Within HSE06 on r²SCAN geometries, an In atom (neighbours O at 2.10, 2.12, 2.12, 2.23, 2.28 and 2.46 Å; nearest metal Ga at 2.93 Å; 5.3 Å from the defect) at an O vacancy (charge +1; the missing O was bonded to 2 In and 1 Ga; nearest metals In at 1.7 Å, In at 2.1 Å, Ga at 2.1 Å, Ga at 3.2 Å and Zn at 3.4 Å) in amorphous In-Ga-Zn-O (In:Ga:Zn = 2:1:2) (remark: a learned potential made the glass; it may ionize in a larger cell; this form is never the stable one in HSE06) is found to have a s contribution to the local spin moment in the PAW sphere of 0.003 electrons, a p-projected spin density integrated over the atomic PAW sphere of 0.001 electrons and a net spin of d character in the atom's projector augmented-wave sphere of 0.001 electrons.
An O atom (neighbours Ga at 1.91 Å (which has 4 O), Zn at 1.95 Å (4 O), In at 2.15 Å (5 O), In at 2.49 Å (5 O); H at 2.24 Å; 2.24 Å from the defect) at interstitial H (charge 0; as H on metal; nearest metals In at 2.3 Å, In at 2.5 Å, In at 2.6 Å, Ga at 2.7 Å and In at 2.8 Å) in reduced-density amorphous InGaZnO$_{4}$ (ρ = 4.75 g cm⁻³) was studied in r2SCAN meta-GGA (remark: a learned potential made the glass; the structure isn't a minimum in HSE06; this form is never the stable one in HSE06), where its s contribution to the local spin moment in the PAW sphere equals 0.003 electrons and its p-projected spin density integrated over the atomic PAW sphere equals 0.070 electrons.
Within LAK on r²SCAN geometries, a Zn atom (neighbours O at 1.85, 1.90 and 1.99 Å; nearest metal Zn at 2.95 Å; 2.43 Å from the defect) at an O vacancy (charge +1; the missing O was bonded to 1 In, 1 Ga and 1 Zn; nearest metals In at 2.1 Å, Ga at 2.2 Å, Zn at 2.4 Å, Zn at 3.2 Å and Ga at 3.2 Å) in amorphous In-Ga-Zn-O (In:Ga:Zn = 1:3:6) (remark: a learned potential made the glass; it may ionize in a larger cell; this form is never the stable one in HSE06) is found to have a s contribution to the local spin moment in the PAW sphere of 0.002 electrons, a p-projected spin density integrated over the atomic PAW sphere of 0.005 electrons and a net spin of d character in the atom's projector augmented-wave sphere of 0.008 electrons.
Within r2SCAN meta-GGA, an O atom (neighbours Ga at 1.83 Å (which has 3 O), Ga at 1.87 Å (4 O), Zn at 2.04 Å (4 O); 1.96 Å from the defect) at an O vacancy holding one H (charge 0; as H on metal; the missing O was bonded to 2 Ga and 1 Zn; nearest metals Zn at 1.9 Å, Ga at 1.9 Å, Ga at 2.3 Å, Zn at 3.3 Å and Ga at 3.3 Å) in amorphous Ga-Zn mixed oxide with a molar Ga-to-Zn ratio of 1:1 (remark: a learned potential made the glass; this form is never the stable one in HSE06) is found to have a s contribution to the local spin moment in the PAW sphere of 0.005 electrons and a p-projected spin density integrated over the atomic PAW sphere of 0.077 electrons.
Within LAK on r²SCAN geometries, an In atom (neighbours O at 2.11, 2.11, 2.19, 2.23 and 2.32 Å; nearest metal Zn at 2.95 Å; 2.37 Å from the defect) at an O vacancy (charge +1; the missing O was bonded to 3 In and 1 Zn; nearest metals In at 2.0 Å, Zn at 2.0 Å, In at 2.4 Å, In at 2.8 Å and Zn at 3.7 Å) in amorphous In-Ga-Zn-O (In:Ga:Zn = 1:1:2) (remark: a learned potential made the glass; this form is never the stable one in HSE06) is found to have a s contribution to the local spin moment in the PAW sphere of 0.009 electrons, a p-projected spin density integrated over the atomic PAW sphere of 0.009 electrons and a net spin of d character in the atom's projector augmented-wave sphere of 0.004 electrons.
An O atom (neighbours Ga at 1.86 Å (which has 4 O), Ga at 1.88 Å (4 O), Zn at 2.11 Å (4 O); 2.43 Å from the defect) at interstitial H (charge 0; as H on metal; nearest metals Zn at 1.8 Å, Ga at 2.5 Å, Ga at 2.9 Å, Ga at 3.0 Å and Ga at 3.1 Å) in amorphous In-Ga-Zn-O (In:Ga:Zn = 1:2:1) was studied in r2SCAN meta-GGA (remark: a learned potential made the glass; this form is never the stable one in HSE06), where its s contribution to the local spin moment in the PAW sphere equals 0.005 electrons and its p-projected spin density integrated over the atomic PAW sphere equals 0.064 electrons.
An O atom (neighbours Ga at 1.92 Å (which has 4 O), Zn at 2.00 Å (4 O), In at 2.17 Å (4 O), Zn at 2.19 Å (4 O); 3.05 Å from the defect) at an O vacancy (charge +1; the missing O was bonded to 2 In and 1 Ga; nearest metals In at 1.6 Å, In at 2.3 Å, Ga at 2.8 Å, Zn at 3.3 Å and Ga at 3.4 Å) in amorphous In-Ga-Zn oxide (In:Ga:Zn = 1:3:2) was studied in r2SCAN meta-GGA (remark: a learned potential made the glass; this form is never the stable one in HSE06), where its s contribution to the local spin moment in the PAW sphere equals 0.004 electrons and its p-projected spin density integrated over the atomic PAW sphere equals 0.033 electrons.
Within LAK on r²SCAN geometries, an In atom (neighbours O at 2.09, 2.11, 2.18, 2.24 and 2.31 Å; nearest metal Zn at 3.09 Å; 5.22 Å from the defect) at an O vacancy (charge +1; the missing O was bonded to 2 Ga and 2 Zn; nearest metals Ga at 1.8 Å, Ga at 1.9 Å, Zn at 2.5 Å, Zn at 2.7 Å and Zn at 3.3 Å) in amorphous In-Ga-Zn-O (In:Ga:Zn = 1:1:4) (remark: a learned potential made the glass; it may ionize in a larger cell; this form is never the stable one in HSE06) is found to have a s contribution to the local spin moment in the PAW sphere of 0.005 electrons, a p-projected spin density integrated over the atomic PAW sphere of 0.002 electrons and a net spin of d character in the atom's projector augmented-wave sphere of 0.000 electrons.